Calculated properties

* third intermediate in the aqueous cleavage of the Si-O bond of Si(OSiH3)2F-OSiH3 (a cluster model of SiO2) by water (helped by F⁻), 3 further explicit waters, etchant at 1 mol/L, associative path; at this point: adduct: B3LYP-D4/C-PCM interatomic distance r(Si-O) for the bond to the departing group 1.652 Å